Simulation summary

pristine Si<sub>0.5</sub>Ge<sub>0.5</sub>(100) with buckled dimers in a p(2×2) arrangement, surface Si atom (bonded to 2 Ge and Si, and to Mo of the adsorbate; 0.5 Å below the adsorbate-free surface's top heavy atom) beside reacted Mo(CO)6 (split into C5MoO5 (on Ge and Si) and CO (on Si)), coverage 0.82 per nm² by r2SCAN+rVV10 (remark: one random arrangement of the alloy; other products may be lower) → smallest bonded Si–Ge distance 2.34 Å, longest Si-Ge bond distance 2.42 Å, d_Si-Si 2.37 Å, interatomic distance of the Si-Mo bond (substrate to adsorbate) 2.75 Å